Simulation summary

Task: estimate the r2SCAN molecular dynamics result for one impact of a neutral 25 eV Ar atom on initially bare TiN(100), after adding 8.4 Cl per nm² (normal incidence (polar angle 0°), impact parameter 0.1 Å to the highest atom (Cl), 0.10 Å to Cl 2.2 Å above the top and 0.10 Å to Ti at the top, slab temperature 0 K) (remark: one trajectory, not a mean).
Answer: final E$_{k}$(remaining atoms) at t = 297 fs 7.39 eV, final ΔE$_{pot}$ (t = 297 fs) 7.39 eV and dissipated energy E$_{diss}$ from damping that mimics the surrounding solid (end of run, 297 fs) 8.29 eV

Task: estimate the r2SCAN molecular dynamics result for one impact of a neutral 15 eV Ar atom on initially adsorbate-free p(2×2) asymmetric-dimer Si(100) slab with F added at an areal density of 13.5 nm⁻² (polar angle 0°, aim 0.1 Å from highest Si, trajectory clearing an F at 0.8 Å above the top by 1.30 Å and an F at 0.6 Å above the top by 1.50 Å, T$_{slab}$ = 0 K) (remark: the total energy wasn't well conserved; one trajectory, not a mean).
Answer: final E$_{k}$(remaining atoms) at t = 286 fs 5.58 eV, final ΔE$_{pot}$ (t = 286 fs) 6.21 eV and dissipated energy E$_{diss}$ from damping that mimics the surrounding solid (end of run, 286 fs) 1.66 eV

Q: What does r2SCAN molecular dynamics give for one impact of a neutral 25 eV Ar atom on Ge(100)-(2×1), with one Cl on each dimer atom (incident along the normal, on a line that passes 0.71 Å from Ge 2.6 Å below the top and 1.29 Å from Ge 4.0 Å below the top, slab at 0 K) (remark: one trajectory, not a mean)?
A: The final E$_{k}$(remaining atoms) at t = 495 fs is 6.50 eV, the final ΔE$_{pot}$ (t = 495 fs) is 10.92 eV and the dissipated energy E$_{diss}$ from damping that mimics the surrounding solid (end of run, 495 fs) is 4.32 eV.

Task: estimate the r2SCAN molecular dynamics result for one impact of a neutral 50 eV Ar atom on clean W(110) (polar angle of incidence 30°, impact parameters of 1.73 Å and 0.96 Å with respect to two first-layer W atoms, surface temperature 0 K) (remark: one trajectory, not a mean).
Answer: final E$_{k}$(remaining atoms) at t = 568 fs 6.24 eV, final ΔE$_{pot}$ (t = 568 fs) 6.91 eV and dissipated energy E$_{diss}$ from damping that mimics the surrounding solid (end of run, 568 fs) 16.74 eV

Task: estimate the r2SCAN molecular dynamics result for one impact of a neutral 50 eV Ar atom on β-Si$_{3}$N$_{4}$(0001) with Si–H and NH densities of 6.0 and 6.0 nm⁻² (impinging normally, impact parameters 0.10 Å (H, 0.6 Å above the top) and 0.53 Å (N, 0.2 Å below the top), slab 0 K) (remark: one trajectory, not a mean).
Answer: final E$_{k}$(remaining atoms) at t = 260 fs 7.46 eV, final ΔE$_{pot}$ (t = 260 fs) 17.81 eV and dissipated energy E$_{diss}$ from damping that mimics the surrounding solid (end of run, 260 fs) 18.96 eV

Q: What does r2SCAN molecular dynamics give for one impact of a neutral 50 eV Ar atom on amorphous SiO$_{2}$ with 1.4 free OH groups per nm² (angle of incidence 75° (normal = 0°), 1.09 Å from O 0.7 Å below the top and 0.87 Å from Si 1.7 Å below the top, 0 K) (remark: the total energy wasn't well conserved; one trajectory, not a mean; a learned potential made the glass)?
A: The final E$_{k}$(remaining atoms) at t = 369 fs is 8.59 eV, the final ΔE$_{pot}$ (t = 369 fs) is 10.19 eV and the dissipated energy E$_{diss}$ from damping that mimics the surrounding solid (end of run, 369 fs) is 7.81 eV.

Task: estimate the r2SCAN molecular dynamics result for one impact of a neutral 25 eV O atom on clean Ru(0001) (normally incident on a substrate at 0 K, aimed 0.1 Å off the outermost ruthenium atom, along a line 0.10 Å from top-layer ruthenium and 1.48 Å from ruthenium 2.0 Å beneath the top) (remark: the pseudopotentials make the closest collision's repulsion too high; one trajectory, not a mean).
Answer: final E$_{k}$(remaining atoms) at t = 128 fs 4.69 eV, final ΔE$_{pot}$ (t = 128 fs) 6.06 eV and dissipated energy E$_{diss}$ from damping that mimics the surrounding solid (end of run, 128 fs) 0.28 eV